DFT results

Calculations on As2 Sb1 Te3 (P-3m1) with LDA yield an atomic volume of 28 Å³/atom.
With rev-vdW-DF2, we obtain for C1 Nb1 V2 (Cmcm) an atomic volume of 12 Å³/atom.
With PBEsol, we obtain for Bi2 Cd1 Rb2 Sr1 (P-4m2) an atomic volume of 40 Å³/atom.
Calculations on Ge2 Mo1 V2 (P4/mbm) (-1% biaxial strain in the (110) plane) with SevenNet-l3i5 (machine-learned potential) (remark: doubtful: it relaxed to a cell whose proportions differ from the given one's by over 8%) yield an atomic volume of 15 Å³/atom.